{"compound": "ScFeSi", "space_group": "I4/mmm", "system": "(100) surface, 5.8 Å film", "method": "DFT-PBEsol", "surface energy per unit area [J/m2]": 2.30}
{"compound": "Mg₃Ag₂Y₂", "space_group": "C2/m, no. 12", "method": "DFT-r2SCAN", "elastic Debye temperature θ_D [K]": 274.1}